We ran DFT (PBE) on a (100)-oriented Ni2GeNb surface (Pmmn) (film thickness 8.0 Å) and found that its average nearest-neighbor distance is 2.456 Å, its distance between the top and bottom atomic planes of the slab is 6.383 Å and its smallest interatomic separation is 2.404 Å.

We ran DFT-LDA on a (110)-oriented AgCdIn surface (Fmmm) (film thickness 7.0 Å) and found that its average nearest-neighbor distance is 2.795 Å, its distance between the top and bottom atomic planes of the slab is 5.679 Å and its smallest interatomic separation is 2.705 Å.

When a (001)-oriented MnFe2Co2 surface (Immm) (film thickness 12.3 Å) is calculated with DFT (PBEsol) (remark: doubtful), the average nearest-neighbor distance is 2.402 Å, the distance between the top and bottom atomic planes of the slab is 10.90 Å and the smallest interatomic separation is 2.372 Å.

When a (010)-oriented ScCu3In2O6 surface (C2/m) (film thickness 9.8 Å) is calculated with DFT (PBEsol), the average nearest-neighbor distance is 1.884 Å, the distance between the top and bottom atomic planes of the slab is 8.080 Å and the smallest interatomic separation is 1.797 Å.

We ran r2SCAN meta-GGA on a (100)-oriented Zn3SSe2 surface (Cmc21) (film thickness 11.7 Å) and found that its average nearest-neighbor distance is 2.356 Å, its distance between the top and bottom atomic planes of the slab is 10.15 Å and its smallest interatomic separation is 2.306 Å.

When a (110)-oriented TaTi surface (Pm-3m) (film thickness 9.3 Å) is calculated with DFT (PBE), the average nearest-neighbor distance is 2.724 Å, the distance between the top and bottom atomic planes of the slab is 7.035 Å and the smallest interatomic separation is 2.719 Å.

When the (11-20) surface of Li5TlIn (R3m) (6.8 Å film) is calculated with DFT-LDA, the average nearest-neighbor distance is 2.657 Å, the distance between the top and bottom atomic planes of the slab is 4.714 Å and the smallest interatomic separation is 2.580 Å.

We ran DFT (PBE) on the (101) surface of NiIn2 (I4/mcm) (10.5 Å film) and found that its average nearest-neighbor distance is 2.649 Å, its distance between the top and bottom atomic planes of the slab is 9.191 Å and its smallest interatomic separation is 2.584 Å.

We ran DFT (PBE) on the (010) surface of MgV2O6 (C2/m) (5.2 Å film) and found that its average nearest-neighbor distance is 1.735 Å, its distance between the top and bottom atomic planes of the slab is 5.070 Å and its smallest interatomic separation is 1.640 Å.

We ran DFT (PBE) on a (100)-oriented PtNiSi2 surface (Pmn21) (film thickness 3.5 Å) and found that its average nearest-neighbor distance is 2.252 Å, its distance between the top and bottom atomic planes of the slab is 1.780 Å and its smallest interatomic separation is 2.205 Å.

We ran DFT (PBEsol) on a (001)-oriented OsSbSe surface (P21/c) (film thickness 8.9 Å) and found that its average nearest-neighbor distance is 2.456 Å, its distance between the top and bottom atomic planes of the slab is 7.049 Å and its smallest interatomic separation is 2.374 Å.

When a (110)-oriented CrB4 surface (Immm) (film thickness 9.7 Å) is calculated with DFT (PBEsol) (remark: doubtful), the average nearest-neighbor distance is 1.775 Å, the distance between the top and bottom atomic planes of the slab is 8.000 Å and the smallest interatomic separation is 1.641 Å.

When a (0001)-oriented layered hexagonal AlN surface (film thickness 18.8 Å) is calculated with DFT (PBE), the average nearest-neighbor distance is 1.915 Å, the distance between the top and bottom atomic planes of the slab is 16.87 Å and the smallest interatomic separation is 1.914 Å.

When a (010)-oriented PdNiGeSi surface (Pmn21) (film thickness 16.6 Å) is calculated with DFT-LDA, the average nearest-neighbor distance is 2.337 Å, the distance between the top and bottom atomic planes of the slab is 15.73 Å and the smallest interatomic separation is 2.241 Å.

We ran PBE+D3(BJ) on a 2D sheet of Hf2ZrS3Se3 (Cm) (3L) and found that its average nearest-neighbor distance is 2.579 Å, its z_max − z_min of the atomic positions is 15.16 Å and its mean interlayer distance is 5.956 Å.

When a sheet of BiSbSe2Te (C2/m) (2 layers) is calculated with PBE+D3(BJ), the average nearest-neighbor distance is 2.882 Å, the z_max − z_min of the atomic positions is 16.92 Å and the mean interlayer distance is 9.654 Å.

We ran DFT (PBE) on the (10-10) surface of MgZnO2 (R-3m) (3.5 Å film) and found that its average nearest-neighbor distance is 1.991 Å, its distance between the top and bottom atomic planes of the slab is 2.341 Å and its smallest interatomic separation is 1.964 Å.

When the (010) surface of Fe2Co2PtNi (Amm2) (7.3 Å film) is calculated with DFT (PBEsol), the average nearest-neighbor distance is 2.457 Å, the distance between the top and bottom atomic planes of the slab is 5.588 Å and the smallest interatomic separation is 2.408 Å.

When a (11-20)-oriented ordered Mg0.25Cd0.25Zn0.5S surface (P3m1) (film thickness 4.0 Å) is calculated with DFT (PBE), the average nearest-neighbor distance is 2.310 Å, the distance between the top and bottom atomic planes of the slab is 2.511 Å and the smallest interatomic separation is 2.269 Å.

We ran DFT (PBEsol) on the (100) surface of HfSiO4 (Pmn21) (7.5 Å film) and found that its average nearest-neighbor distance is 1.786 Å, its distance between the top and bottom atomic planes of the slab is 6.686 Å and its smallest interatomic separation is 1.615 Å.

We ran DFT (PBEsol) on a (11-20)-oriented CdPbSeTe surface (P3m1) (film thickness 4.6 Å) and found that its average nearest-neighbor distance is 2.685 Å, its distance between the top and bottom atomic planes of the slab is 2.780 Å and its smallest interatomic separation is 2.606 Å.

When a (010)-oriented Ru3Al surface (Immm) (film thickness 4.3 Å) is calculated with DFT (PBEsol), the average nearest-neighbor distance is 2.539 Å, the distance between the top and bottom atomic planes of the slab is 3.022 Å and the smallest interatomic separation is 2.481 Å.

We ran DFT-LDA on the (110) surface of zinc-blende InSb (F-43m) (9.1 Å film) and found that its average nearest-neighbor distance is 2.788 Å, its distance between the top and bottom atomic planes of the slab is 7.480 Å and its smallest interatomic separation is 2.775 Å.

We ran DFT (PBE) on the (110) surface of orthorhombic tridymite (SiO2) (C2221) (4.4 Å film) and found that its average nearest-neighbor distance is 1.648 Å, its distance between the top and bottom atomic planes of the slab is 2.290 Å and its smallest interatomic separation is 1.629 Å.

When a (100)-oriented ordered In0.4Ga0.4Al0.2As surface (Imm2) (film thickness 8.2 Å) is calculated with DFT (PBEsol), the average nearest-neighbor distance is 2.484 Å, the distance between the top and bottom atomic planes of the slab is 7.098 Å and the smallest interatomic separation is 2.425 Å.

We ran DFT (PBE) on a (110)-oriented MoReS2Te2 surface (Imm2) (film thickness 15.3 Å) and found that its average nearest-neighbor distance is 2.486 Å, its distance between the top and bottom atomic planes of the slab is 14.56 Å and its smallest interatomic separation is 2.293 Å.

We ran DFT (PBEsol) on a 2D sheet of ordered Hf0.5Zr0.5Te1.25Se0.75 and found that its average nearest-neighbor distance is 2.741 Å, its z_max − z_min of the atomic positions is 3.748 Å, its a-axis lattice constant is 3.794 Å, its lattice parameter b is 13.28 Å and its mean nearest-neighbour (NN) distance of tellurium for a coordination number of 3 is 2.876 Å.

We ran DFT (PBEsol) on the (11-20) surface of Zn2SeTe (P3m1) (6.2 Å film) and found that its average nearest-neighbor distance is 2.443 Å, its distance between the top and bottom atomic planes of the slab is 4.661 Å and its smallest interatomic separation is 2.371 Å.

We ran DFT (PBEsol) on a (100)-oriented YSc2In2N5 surface (C2/m) (film thickness 14.0 Å) and found that its average nearest-neighbor distance is 2.199 Å, its distance between the top and bottom atomic planes of the slab is 12.70 Å and its smallest interatomic separation is 2.014 Å.

When a (010)-oriented YScN2 surface (C2/m) (film thickness 5.0 Å) is calculated with DFT (PBEsol), the average nearest-neighbor distance is 2.153 Å, the distance between the top and bottom atomic planes of the slab is 3.266 Å and the smallest interatomic separation is 2.030 Å.

When a (010)-oriented TlTaS3 surface (Pnma) (film thickness 3.5 Å) is calculated with DFT (PBE), the average nearest-neighbor distance is 2.408 Å, the distance between the top and bottom atomic planes of the slab is 2.764 Å and the smallest interatomic separation is 2.234 Å.

When the (11-20) surface of LaAgF4 (R-3m) (6.2 Å film) is calculated with DFT (PBEsol), the average nearest-neighbor distance is 2.323 Å, the distance between the top and bottom atomic planes of the slab is 4.653 Å and the smallest interatomic separation is 2.268 Å.